DFT results

At the PBE0-D3(BJ)//ωB97X-D3(BJ) level, the reactant complex of the gas-phase abstraction Ni(tmeda)Cl2 + H → Ni(CH3N(CH3)CH2CHN(CH3)CH3)Cl2 + H2 (doublet; tmeda: tetramethylethylenediamine) (remark: not checked against measurements) shows an enthalpy at 298 K relative to the separated reactants of -98.0 kJ/mol.
At the PBE0-D3(BJ)//ωB97X-D3(BJ) level, the pre-reaction complex of the gas-phase reaction Si(OCH3)3(CH2CH2CH3) + SiF(OH)(OSiH3)2 → Si(OCH3)2(CH2CH2CH3)(OSiF(OSiH3)2) + CH3OH (singlet; second reactant: a molecular model of a silanol beside a fluoride; surface modeled: silica) (remark: not checked against measurements) shows an enthalpy at 298 K relative to the separated reactants of -51.5 kJ/mol.
According to r²SCAN-D4//ωB97X-D3(BJ), the prereaction complex for the ligand exchange WOCl4(g) + Al(C2H5)3(g) → WO(C2H5)Cl3(g) + Al(C2H5)2Cl(g) (spin-zero state) (remark: not checked against measurements) has an enthalpy at 298 K relative to the separated reactants of -44.2 kJ/mol.
At the PBE0-D3(BJ)//ωB97X-D3(BJ) level, the gas-phase SiF4 + Al(CH3)3 ligand-exchange product complex before dissociation into SiF3CH3 and Al(CH3)2F (spin-zero state) (remark: not checked against measurements) shows an enthalpy at 298 K relative to the separated reactants of -112.7 kJ/mol.
At the PW6B95-D3(BJ)//ωB97X-D3(BJ) level, the reactant complex of the gas-phase abstraction Mo(N(CH3)2)4 + OH → Mo(CH3NCH2)(N(CH3)2)3 + H2O (doublet) (remark: not checked against measurements) shows an enthalpy at 298 K relative to the separated reactants of -283.0 kJ/mol.
According to r²SCAN-D4//ωB97X-D3(BJ), the product complex of the gas-phase protolysis Ir(EtCp)(chd) + CH3OH → Ir(CH3O)(chd) + EtCpH (singlet; EtCpH: 1-ethylcyclopentadiene, chd: 1,3-cyclohexadiene) (remark: not checked against measurements) has an enthalpy at 298 K relative to the separated reactants of 53.8 kJ/mol.
At the r²SCAN-D4//ωB97X-D3(BJ) level, the initial complex formed between HfF4 and CH3OH in the gas phase before protolytic cleavage to Hf(CH3O)F3 and HF (spin-zero state) (remark: not checked against measurements) shows an enthalpy at 298 K relative to the separated reactants of -85.9 kJ/mol.
According to ωB97M-V//ωB97X-D3(BJ), the prereaction complex for the ligand exchange InCl3(g) + Al(C2H5)3(g) → In(C2H5)Cl2(g) + Al(C2H5)2Cl(g) (spin-zero state) (remark: not checked against measurements) has an enthalpy at 298 K relative to the separated reactants of -58.8 kJ/mol.
According to PW6B95-D3(BJ)//ωB97X-D3(BJ), an intermediate of the gas-phase reaction MoCl5 + Si(NH2)3 → MoCl4 + SiCl(NH2)3 (triplet, with both the old and the new bonds, off the path; second reactant: a molecular model of a K centre, which is a threefold Si with an unpaired electron; surface modeled: silicon nitride) (remark: not checked against measurements) has an enthalpy at 298 K relative to the separated reactants of -290.5 kJ/mol.
According to ωB97M-V//ωB97X-D3(BJ), an intermediate complex in the ligand exchange Zn(C2H5)2 + Al(CH3)3 → Zn(C2H5)(CH3) + Al(C2H5)(CH3)2 in the gas phase (off-pathway species, S = 0, with both reactant-side and product-side bonds) (remark: not checked against measurements) has an enthalpy at 298 K relative to the separated reactants of -49.3 kJ/mol.
At the PW6B95-D3(BJ)//ωB97X-D3(BJ) level, the product complex of the gas-phase reaction Al(CH3CH(CH3)O)(CH3)2 + B(OH)(OSiH3)2 → Al(OB(OSiH3)2)(CH3)2 + CH3CH(CH3)OH (singlet; second reactant: a molecular model of boron's hydroxyl; surface modeled: silica) (remark: not checked against measurements) shows an enthalpy at 298 K relative to the separated reactants of -134.4 kJ/mol.
According to ωB97M-V//ωB97X-D3(BJ), the reactant complex of the gas-phase reaction HfCpCl3 + Si(OH)(OSiH3)3 → Hf(OSi(OSiH3)3)CpCl2 + HCl (singlet; second reactant: a molecular model of a lone silanol; surface modeled: silica) (remark: not checked against measurements) has an enthalpy at 298 K relative to the separated reactants of -65.3 kJ/mol.
According to ωB97M-V//ωB97X-D3(BJ), the reactant complex of the gas-phase protolysis Ir(EtCp)(chd) + HCOOH → Ir(HCOO)(chd) + EtCpH (singlet; EtCpH: 1-ethylcyclopentadiene, chd: 1,3-cyclohexadiene) (remark: not checked against measurements) has an enthalpy at 298 K relative to the separated reactants of -29.3 kJ/mol.
According to r²SCAN-D4//ωB97X-D3(BJ), the prereaction complex for the ligand exchange NbCl5(g) + AlH(CH3)2(g) → NbHCl4(g) + Al(CH3)2Cl(g) (spin-zero state) (remark: not checked against measurements) has an enthalpy at 298 K relative to the separated reactants of -71.3 kJ/mol.
According to ωB97M-V//ωB97X-D3(BJ), the pre-reaction complex in the gas-phase reaction of MoOF4 with cyclo[NHSiH2NHSiH2] to give MoO(NHSiH2NHSiH2F)F3 (singlet; second reactant: a molecular model of a silazane ring of two Si; surface modeled: silicon nitride) (remark: not checked against measurements; a structure keeps a stray imaginary mode) has an enthalpy at 298 K relative to the separated reactants of -79.4 kJ/mol.
According to PW6B95-D3(BJ)//ωB97X-D3(BJ), the reactant complex of the gas-phase oxidative addition Rh(CH2CHCH2)(CO) + HCl → RhH(CH2CHCH2)Cl(CO) (singlet) (remark: not checked against measurements) has an enthalpy at 298 K relative to the separated reactants of -51.1 kJ/mol.
According to ωB97M-V//ωB97X-D3(BJ), the initial complex formed between InF3 and N2H4 in the gas phase before protolytic cleavage to In(NH2NH)F2 and HF (spin-zero state) (remark: not checked against measurements) has an enthalpy at 298 K relative to the separated reactants of -145.9 kJ/mol.
According to PW6B95-D3(BJ)//ωB97X-D3(BJ), the reactant complex of the gas-phase protolysis Rh(acac)3 + CH3OH → Rh(CH3O)(acac)2 + Hacac (singlet; Hacac: acetylacetone (enol), acac: acetylacetonate) (remark: not checked against measurements) has an enthalpy at 298 K relative to the separated reactants of -34.7 kJ/mol.
At the PBE0-D3(BJ)//ωB97X-D3(BJ) level, the gas-phase MoCl5 + SiH(CH3)3 ligand-exchange product complex before dissociation into MoHCl4 and SiCl(CH3)3 (spin-1/2 state) (remark: not checked against measurements) shows an enthalpy at 298 K relative to the separated reactants of -84.9 kJ/mol.
At the PBE0-D3(BJ)//ωB97X-D3(BJ) level, the reactant complex of the gas-phase protolysis Pt(acac)2 + HCOOH → Pt(HCOO)(acac) + Hacac (singlet; Hacac: acetylacetone (enol), acac: acetylacetonate) (remark: not checked against measurements) shows an enthalpy at 298 K relative to the separated reactants of -38.0 kJ/mol.
According to PBE0-D3(BJ)//ωB97X-D3(BJ), an intermediate complex in the ligand exchange Rh(CH2CHCH2)3 + BH3 → RhH(CH2CHCH2)2 + BH2CH2CHCH2 in the gas phase (total spin 0, having both the existing and the new bonds) (remark: not checked against measurements) has an enthalpy at 298 K relative to the separated reactants of -119.9 kJ/mol.
According to PBE0-D3(BJ)//ωB97X-D3(BJ), an intermediate of the gas-phase ligand exchange RuCp2 + AlCl3 → RuCpCl + AlCpCl2 (total spin 0, having both the existing and the new bonds) (remark: not checked against measurements) has an enthalpy at 298 K relative to the separated reactants of 62.9 kJ/mol.
According to r²SCAN-D4//ωB97X-D3(BJ), the prereaction complex for the ligand exchange Ir(CH2CHCH2)(CO)3(g) + BH3(g) → IrH(CO)3(g) + BH2CH2CHCH2(g) (spin-zero state) (remark: not checked against measurements) has an enthalpy at 298 K relative to the separated reactants of -48.4 kJ/mol.
According to PW6B95-D3(BJ)//ωB97X-D3(BJ), an intermediate complex in the ligand exchange NbBr5 + AlI3 → NbBr4I + AlBrI2 in the gas phase (total spin 0, having both the existing and the new bonds) (remark: not checked against measurements) has an enthalpy at 298 K relative to the separated reactants of -98.4 kJ/mol.